Calculated properties

## copper (Cu) [Fm-3m, #225], sheared along [001] on (110), cell otherwise free to relax
DFT (r2SCAN) results
remark: past the first instability in r2SCAN
distance between the Cu-Cu neighbours that the load stretches most (at 21% shear strain): 2.772 Å
distance between the Cu-Cu neighbours that the load stretches most (at 24.5% shear strain): 2.829 Å
distance between the Cu-Cu neighbours that the load stretches most (at 26.4% shear strain): 2.865 Å
distance between the Cu-Cu neighbours that the load stretches most (at 28% shear strain): 2.897 Å
distance between the Cu-Cu neighbours that the load stretches most (at 29.8% shear strain): 2.935 Å
distance between the Cu-Cu neighbours that the load stretches most (at 31.5% shear strain): 2.976 Å